Ge dangling bond back-bonded to three Ge atoms near the GeO2/Ge(001) interface, 0.9 Å into the Ge from interface 1, total charge +1, reaction: Ge-H + H in a bond of the channel → bare Ge + H2; r2SCAN (remark: one path at one site in one model; an end point may not be fully relaxed; more than one step, with one saddle converged; a lower spin state wasn't relaxed; not checked against measurements); energy of the activated complex (ref. neutral DB alone, H2(g) and one hole at the Ge VB edge): 1.47 eV